DFT results

Q: What does DFT (r2SCAN) give for ScPd9Te2 (P4/mmm)?
A: The real part of the dielectric constant at a wavelength of 633 nm is -0.40 and the imaginary dielectric function ε2(633 nm) is 26.

Task: estimate the DFT (r2SCAN) result for Sc6Ga2CO (Fm-3m).
Answer: real part of the dielectric constant at a wavelength of 633 nm 8.9 and imaginary dielectric function ε2(633 nm) 25

Q: What does DFT (r2SCAN) give for ScSb2 (Pnma)?
A: The real part of the dielectric constant at a wavelength of 633 nm is 10 and the imaginary dielectric function ε2(633 nm) is 26.

Q: What does DFT (r2SCAN) give for PdPt5Sn2 (Pbam)?
A: The real part of the dielectric constant at a wavelength of 633 nm is 7.7 and the imaginary dielectric function ε2(633 nm) is 45.

Task: estimate the DFT (r2SCAN) result for SrMnGe3 (P63/mmc).
Answer: real part of the dielectric constant at a wavelength of 633 nm 4.7 and imaginary dielectric function ε2(633 nm) 26

Task: estimate the DFT (r2SCAN) result for Sc4Se3S2 (C2/m).
Answer: real part of the dielectric constant at a wavelength of 633 nm 2.9 and imaginary dielectric function ε2(633 nm) 1.5

Task: estimate the DFT (r2SCAN) result for Y4SbPS2 (P2/m).
Answer: real part of the dielectric constant at a wavelength of 633 nm 3.8 and imaginary dielectric function ε2(633 nm) 4.3

Q: What does DFT (r2SCAN) give for La2AuAl (P4/mmm)?
A: The real part of the dielectric constant at a wavelength of 633 nm is -6.4 and the imaginary dielectric function ε2(633 nm) is 22.

Task: estimate the DFT (r2SCAN) result for Ta4Sn (C2/m).
Answer: real part of the dielectric constant at a wavelength of 633 nm 4.7 and imaginary dielectric function ε2(633 nm) 27

Task: estimate the DFT (r2SCAN) result for BaPt2Au (R-3m).
Answer: real part of the dielectric constant at a wavelength of 633 nm -2.2 and imaginary dielectric function ε2(633 nm) 6.4

Q: What does DFT (r2SCAN) give for SrPdGa (Pnma)?
A: The real part of the dielectric constant at a wavelength of 633 nm is -4.5 and the imaginary dielectric function ε2(633 nm) is 15.

Task: estimate the DFT (r2SCAN) result for MnPt5Cu2 (I4/mmm).
Answer: real part of the dielectric constant at a wavelength of 633 nm -12 and imaginary dielectric function ε2(633 nm) 24

Task: estimate the DFT (r2SCAN) result for La5Zn2Sn5 (C2/m).
Answer: real part of the dielectric constant at a wavelength of 633 nm 2.5 and imaginary dielectric function ε2(633 nm) 18

Q: What does r²SCAN+rVV10 give for CsTlSb (P-1)?
A: The real part of the dielectric constant at a wavelength of 633 nm is 11 and the imaginary dielectric function ε2(633 nm) is 5.1.

Q: What does DFT (r2SCAN) give for AcPaPt2Ge2 (P-3m1)?
A: The real part of the dielectric constant at a wavelength of 633 nm is 4.4 and the imaginary dielectric function ε2(633 nm) is 21.

Task: estimate the DFT (r2SCAN) result for CaAg (Pm-3m).
Answer: real part of the dielectric constant at a wavelength of 633 nm -10 and imaginary dielectric function ε2(633 nm) 8.9

Task: estimate the DFT (r2SCAN) result for Sc4Au5Zn (P4/mmm).
Answer: real part of the dielectric constant at a wavelength of 633 nm -2.1 and imaginary dielectric function ε2(633 nm) 11

Q: What does DFT (r2SCAN) give for Sc3ZnN (Cmmm)?
A: The real part of the dielectric constant at a wavelength of 633 nm is 6.8 and the imaginary dielectric function ε2(633 nm) is 16.

Q: What does DFT (r2SCAN) give for CaYPt2In4 (Amm2)?
A: The real part of the dielectric constant at a wavelength of 633 nm is -0.60 and the imaginary dielectric function ε2(633 nm) is 22.

Q: What does r²SCAN+rVV10 give for MgSb (Pnma)?
A: The real part of the dielectric constant at a wavelength of 633 nm is 4.6 and the imaginary dielectric function ε2(633 nm) is 1.9.

Task: estimate the DFT (r2SCAN) result for Mg3Ni2Cu (Cmmm).
Answer: real part of the dielectric constant at a wavelength of 633 nm -5.4 and imaginary dielectric function ε2(633 nm) 15

Task: estimate the DFT (r2SCAN) result for Nb3B4 (Immm).
Answer: real part of the dielectric constant at a wavelength of 633 nm 1.2 and imaginary dielectric function ε2(633 nm) 18

Q: What does DFT (r2SCAN) give for ScCu4Sn (F-43m)?
A: The real part of the dielectric constant at a wavelength of 633 nm is -21 and the imaginary dielectric function ε2(633 nm) is 31.

Task: estimate the DFT (r2SCAN) result for Cu2BS3 (Cc).
Answer: real part of the dielectric constant at a wavelength of 633 nm 2.4 and imaginary dielectric function ε2(633 nm) 1.1

Q: What does r²SCAN+rVV10 give for Ac3Bi2Te (Immm)?
A: The real part of the dielectric constant at a wavelength of 633 nm is 11 and the imaginary dielectric function ε2(633 nm) is 6.1.

Q: What does DFT (r2SCAN) give for Sc4Co3Cu (P4/mmm)?
A: The real part of the dielectric constant at a wavelength of 633 nm is 4.5 and the imaginary dielectric function ε2(633 nm) is 14.

Task: estimate the DFT (r2SCAN) result for Ni4Ge3Te (Pmm2).
Answer: real part of the dielectric constant at a wavelength of 633 nm -6.6 and imaginary dielectric function ε2(633 nm) 16

Task: estimate the DFT (r2SCAN) result for Mg6Sb2N (Fm-3m).
Answer: real part of the dielectric constant at a wavelength of 633 nm 9.5 and imaginary dielectric function ε2(633 nm) 21

Task: estimate the DFT (r2SCAN) result for Hf2CuGe4 (Cmcm).
Answer: real part of the dielectric constant at a wavelength of 633 nm 1.9 and imaginary dielectric function ε2(633 nm) 28

Task: estimate the DFT (r2SCAN) result for Ba2PdAu3Ge4 (P-4m2).
Answer: real part of the dielectric constant at a wavelength of 633 nm -3.3 and imaginary dielectric function ε2(633 nm) 13

Q: What does DFT (r2SCAN) give for TiNbMnRh (P4mm)?
A: The real part of the dielectric constant at a wavelength of 633 nm is -2.0 and the imaginary dielectric function ε2(633 nm) is 30.

Task: estimate the DFT (r2SCAN) result for HoNi4Cd (F-43m).
Answer: real part of the dielectric constant at a wavelength of 633 nm -12 and imaginary dielectric function ε2(633 nm) 19